Formula & Symmetry & Case & Method & Volume [Å³ per atom] \\
\hline
RhNiAgIn$_{3}$ & Amm2, no. 38 & biaxial ε$_{∥}$ = -2%, (001) plane & SevenNet-0 (machine-learned potential) & 17.3 \\